Simulation summary

Compound, Space group, System, Theory, Remark, Substitution energy E_sub [eV]
rhombohedral alite (Ca3O5Si), -, "nitrogen replacing oxygen (site 6 of 9), 1 in every 15 substituted", RPBE, doubtful: it includes the strain energy of another functional's geometry, 5.19
rhombohedral AlGaO3, R3, "zinc replacing aluminum (site 2 of 2), 1 in every 8 substituted", MACE-MPA-0+D3(BJ) (machine-learned potential), -, 4.91
marcasite-type RuSb2, -, "cobalt replacing ruthenium, 1 in every 8 substituted", PET-OMat-S+D3(BJ) (machine-learned potential), -, 0.31
rhombohedral Al10MoTi, R-3, "tin replacing aluminum (next to 9 Al and 3 Ti), 1 in every 40 substituted", r²SCAN, -, 0.92